Computed values

At the transition-state theory on r2SCAN+rVV10 level, RuO4 adsorbed on a full inhibitor layer of diethyl sulfide (bound by Et2S → C2H5S* + C2H5*; 2.2 per nm²) on clean TiN(100) (surface cell area 1.78 nm², p = 10 Pa) (remark: not checked against measurements; its electronic state is in doubt; with estimated vibrations) shows a log10 of the equilibrium fractional coverage by the intact molecule at 250 °C, ignoring reactions of 0.0. According to transition-state theory on HSE06-D3(BJ)//r2SCAN+rVV10, bis(hexafluoroacetylacetonato)copper adsorbed on a full inhibitor layer of (dimethylamino)trimethylsilane (bound by SiMe3(NMe2) + H* → SiC3H9* + C2H7N; 2.8 per nm²) on OH-terminated amorphous SiO$_2$ (4.1 OH nm⁻²) (surface cell area 1.45 nm², p = 10 Pa) (remark: not checked against measurements; crowded by its periodic images; one patch of a glass that a learned potential made; the slab has a lower form; with estimated vibrations) has a log10 of the equilibrium fractional coverage by the intact molecule at 250 °C, ignoring reactions of -8.4. At the transition-state theory on HSE06-D3(BJ)//r2SCAN+rVV10 level, H2 adsorbed on amorphous HfO$_2$ with 6.7 OH per nm², carrying the product of O-H* + MoOF$_4$ → O-MoOF$_3$* + HF (surface cell area 1.19 nm², p = 10 Pa) (remark: not checked against measurements; one patch of a glass that a learned potential made; the precursor's own reaction is doubtful) shows a log10 of the equilibrium fractional coverage by the intact molecule at 250 °C, ignoring reactions of -7.6. According to transition-state theory on HSE06-D3(BJ)//r2SCAN+rVV10, tetrakis(dimethylamido)hafnium adsorbed on a full inhibitor layer of (dimethylamino)trimethylsilane (bound by SiMe3(NMe2) + H* → SiC3H9* + C2H7N; 2.5 per nm²) on amorphous Si$_2$N$_2$O slab bearing NH$_2$ (1.7 nm⁻²), OH (3.4 nm⁻²) and NH (3.4 nm⁻²) (surface cell area 1.18 nm², p = 10 Pa) (remark: not checked against measurements; one patch of a glass that a learned potential made; the slab has a lower form; with estimated vibrations) has a log10 of the equilibrium fractional coverage by the intact molecule at 250 °C, ignoring reactions of -9.3. According to transition-state theory on r2SCAN+rVV10, H2O adsorbed on a full inhibitor layer of diethyl sulfide (bound by Et2S → C4H9S* + ½ H2; 2.7 per nm²) on pristine Cu(111) (surface cell area 1.48 nm², p = 10 Pa) (remark: this method missed its lab check on layers' densities and losses) has a log10 of the equilibrium fractional coverage by the intact molecule at 250 °C, ignoring reactions of -7.3. According to transition-state theory on r2SCAN+rVV10, tetrakis(dimethylamido)hafnium adsorbed on a full inhibitor layer of pinacolborane (bound by HBpin + H* → BC6H12O2* + H2; 1.7 per nm²) on amorphous Si3N4 with 4.3 NH2 and 4.3 NH per nm² (1.16 nm² cell, gas at 10 Pa) (remark: not checked against measurements; one patch of a glass that a learned potential made; the slab has a lower form; with estimated vibrations) has a log10 of the equilibrium fractional coverage by the intact molecule at 250 °C, ignoring reactions of -7.8. At the transition-state theory on r2SCAN+rVV10 level, MoOCl4 adsorbed on pristine Ru(10-10) (surface cell area 0.92 nm², p = 10 Pa) (remark: a bond of the adsorbed molecule is much longer than in the gas; r2SCAN+rVV10's magnetism here may be an artefact) shows a log10 of the equilibrium fractional coverage by the intact molecule at 250 °C, ignoring reactions of 0.0. At the transition-state theory on r2SCAN+rVV10 level, tetrakis(dimethylamido)hafnium adsorbed on a full inhibitor layer of butanethiol (bound by BuSH → C4H9S* + H*; 2.5 per nm²) on bare TiC(100) (1.21 nm² cell, gas at 10 Pa) (remark: not checked against measurements; with estimated vibrations) shows a log10 of the equilibrium fractional coverage by the intact molecule at 250 °C, ignoring reactions of -7.3. At the transition-state theory on optB88-vdW//r2SCAN+rVV10 level, Mo(CO)6 adsorbed on a full inhibitor layer of 1-octanethiol (bound by OctSH → C8H17S* + ½ H2; 6.1 per nm²) on pristine W(110) (surface cell area 1.48 nm², p = 10 Pa) (remark: not checked against measurements; with estimated vibrations) shows a log10 of the equilibrium fractional coverage by the intact molecule at 250 °C, ignoring reactions of -9.4. According to transition-state theory on r2SCAN+rVV10, H2 adsorbed on a full inhibitor layer of 3-hexyne (bound by hexyne → C6H9* + ½ H2; 3.0 per nm²) on pristine Pt(111) (surface cell area 1.67 nm², p = 10 Pa) (remark: this method missed its lab check on layers' densities and losses) has a log10 of the equilibrium fractional coverage by the intact molecule at 250 °C, ignoring reactions of -7.2. At the transition-state theory on optB88-vdW//r2SCAN+rVV10 level, H2O adsorbed on a full inhibitor layer of ethanol (bound by EtOH → C2H5O* + H*; 5.1 per nm²) on clean C54-TiSi$_2$(001) (surface cell area 1.57 nm², p = 10 Pa) (remark: r2SCAN+rVV10 missed its lab check on layers' densities and losses; the reference surface relaxed to a lower form; the slab has a lower form) shows a log10 of the equilibrium fractional coverage by the intact molecule at 250 °C, ignoring reactions of -7.7. According to transition-state theory on rev-vdW-DF2//r2SCAN+rVV10, bis(cyclopentadienyl)ruthenium adsorbed on amorphous Al2O3 with 7.2 F per nm² (1.11 nm² cell, gas at 10 Pa) (remark: not checked against measurements; one patch of a glass that a learned potential made; the slab has a lower form) has a log10 of the equilibrium fractional coverage by the intact molecule at 250 °C, ignoring reactions of -4.9. At the transition-state theory on HSE06-D3(BJ)//r2SCAN+rVV10 level, bis(ethylcyclopentadienyl)ruthenium adsorbed on a full inhibitor layer of aniline (bound by aniline + OH* → C6H6N* + H2O; 4.9 per nm²) on hydroxylated wurtzite ZnO(0001) (5.6 bridging OH/nm²) (surface cell area 1.44 nm², p = 10 Pa) (remark: not checked against measurements; the polar slab has an unscreened field; with estimated vibrations) shows a log10 of the equilibrium fractional coverage by the intact molecule at 250 °C, ignoring reactions of -7.4. At the transition-state theory on HSE06-D3(BJ)//r2SCAN+rVV10 level, MoCl5 adsorbed on a full inhibitor layer of ethanol (bound by EtOH + OH* → C2H5O* + H2O; 3.4 per nm²), less one molecule per cell, on amorphous WO$_3$ with 4.1 OH/nm² (model of the native oxide on W) (surface cell area 1.46 nm², p = 10 Pa) (remark: not checked against measurements; one patch of a glass that a learned potential made; with estimated vibrations) shows a log10 of the equilibrium fractional coverage by the intact molecule at 400 °C, ignoring reactions of -5.6. According to transition-state theory on HSE06-D3(BJ)//r2SCAN+rVV10, (cyclopentadienyl)tris(dimethylamido)hafnium adsorbed on (2×1)-reconstructed Si(100) with each dimer capped by one OH and one H (OH groups all on the same side of the row) (surface cell area 1.18 nm², p = 10 Pa) (remark: not checked against measurements) has a log10 of the equilibrium fractional coverage by the intact molecule at 250 °C, ignoring reactions of -7.4. According to transition-state theory on optB88-vdW//r2SCAN+rVV10, MoO2Cl2 adsorbed on a full inhibitor layer of butanethiol (bound by BuSH → C4H9S* + ½ H2; 7.0 per nm²) on pristine Rh(111) (surface cell area 0.99 nm², p = 10 Pa) (remark: not checked against measurements; its electronic state is in doubt; r2SCAN+rVV10's magnetism here may be an artefact; with estimated vibrations) has a log10 of the equilibrium fractional coverage by the intact molecule at 400 °C, ignoring reactions of -9.0. At the transition-state theory on optB88-vdW//r2SCAN+rVV10 level, H2 adsorbed on amorphous MoO$_3$ with 4.1 OH·nm⁻² representing the native oxide on molybdenum, following the surface reaction O-H* + MoO$_2$Br$_2$ → O-MoO$_2$Br* + HBr (surface cell area 1.46 nm², p = 10 Pa) (remark: not checked against measurements; one patch of a glass that a learned potential made; the precursor's own reaction is doubtful) shows a log10 of the equilibrium fractional coverage by the intact molecule at 250 °C, ignoring reactions of -6.8. According to transition-state theory on r2SCAN+rVV10, tetrakis(dimethylamido)hafnium adsorbed on a full inhibitor layer of pyridine (bound by pyridine → pyridine*; 1.9 per nm²), less one molecule per cell, on non-crystalline RuO$_2$ skin on Ru(0001) carrying 3.8 OH groups per nm² (native oxide of ruthenium, modelled) (surface cell area 1.57 nm², p = 10 Pa) (remark: not checked against measurements; one patch of a glass that a learned potential made; with estimated vibrations) has a log10 of the equilibrium fractional coverage by the intact molecule at 250 °C, ignoring reactions of -0.1. According to transition-state theory on rev-vdW-DF2//r2SCAN+rVV10, MoCl5 adsorbed on a full inhibitor layer of (dimethylamino)trimethylsilane (bound by SiMe3(NMe2) → SiC3H9* + C2H6N*; 1.1 per nm²), less one molecule per cell, on O-precovered Mo(110) (θ = 0.5 ML, threefold hollows, 2×1 structure) (surface cell area 1.82 nm², p = 10 Pa) (remark: not checked against measurements; with estimated vibrations) has a log10 of the equilibrium fractional coverage by the intact molecule at 400 °C, ignoring reactions of 0.0. According to transition-state theory on HSE06-D3(BJ)//r2SCAN+rVV10, H2 adsorbed on Cu2O(100) with 5.6 bridging OH per nm² (a model of copper's native oxide), carrying the product of O-H* + Ru(EtCp)(dmpd) → O-Ru(EtCp)* + Hdmpd (surface cell area 1.43 nm², p = 10 Pa) (remark: not checked against measurements; its electronic state is in doubt; the precursor's own reaction is doubtful) has a log10 of the equilibrium fractional coverage by the intact molecule at 250 °C, ignoring reactions of -7.6.